{"formula": "SrZnNF", "sg": "P4/nmm", "xc": "TPSS", "electron effective mass [m_e]": 0.28}
{"formula": "Zn3Se2Te", "sg": "P-3m1", "xc": "r2SCAN+D3(BJ)", "density of states within about 0.2 eV of the Fermi level [states/eV per atom]": 0.192}
{"formula": "tetragonal AlMoCo6 intermetallic", "sg": "P4/mmm, no. 123", "xc": "PBE", "formation energy [eV/atom]": -0.12}
{"formula": "trigonal As2BaGe", "sg": "P3m1, no. 156", "xc": "PBE+D3(BJ)", "remark": "doubtful", "density of states within about 0.2 eV of the Fermi level [states/eV per atom]": 0.562}
{"formula": "tetragonal RhNiCu intermetallic", "sg": "I4mm, no. 107", "xc": "AM05", "magnetic moment [μB/atom]": 0.33}
{"formula": "ZnSnO3", "sg": "R32", "xc": "r2SCAN+rVV10", "remark": "doubtful: it includes the strain energy of another functional's geometry", "formation energy [eV/atom]": -1.85}
{"formula": "MoNbN2", "sg": "P-6m2", "xc": "PW91", "density of states within about 0.2 eV of the Fermi level [states/eV per atom]": 0.472, "mean Fermi velocity [10⁵ m/s]": 3.827}
{"formula": "HfSSe3Ta", "case": "free-standing 2D crystal, in-plane strain: -0.8%, biaxial", "xc": "PBEsol", "remark": "doubtful", "work function [eV]": 4.99}
{"formula": "ZrMoN2", "sg": "P-3m1", "case": "P-3m1 order with 25% unlike pairs", "xc": "MS2", "density of states within about 0.4 eV of the Fermi level [states/eV per atom]": 0.393}
{"formula": "tetragonal ordered W0.5Mo0.5O3", "sg": "P4cc, no. 103", "xc": "PBEsol", "volume [Å³/atom]": 13.5}
{"formula": "cubic antiperovskite OSnSr3", "xc": "PBE+D3(BJ)", "volume [Å³/atom]": 26.9}
{"formula": "orthorhombic HfLaNO2", "sg": "I2_12_12_1, no. 24", "xc": "PBEsol", "formation energy [eV/atom]": -2.89}